Calculated properties

compound; symmetry; case; method; unit-cell parameter a [Å]; lattice parameter b [Å]; c lattice constant [Å]; average nearest-neighbor distance at the 8-coordinate dopant site [Å]; relative change in volume per atom [%]
Na2UTeO7; No. 40; substitutional Ca impurity at the Na site (8-fold site), 1/8 substitution; DFT-PBEsol; 7.580; 10.40; 7.503; 2.555; -0.522